DFT results

B3LYP-D4/C-PCM with no outer waters gives aqueous-phase [Ba(C3H2O4)(H2O)8] (tricapped trigonal prismatic, singlet, ligand bound by 1 carboxyl O; ligand, in any protonation state: malonate) a bond length from Ba to the ligand's carboxyl O of 2.729 Å, a shortest bond length from Ba to water of 2.793 Å and a longest bond length from Ba to water of 2.928 Å.